We ran r²SCAN on the (20-23) BeTaSi surface (space group P63/mmc, no. 194) and found that its surface formation energy is 1.56 J/m².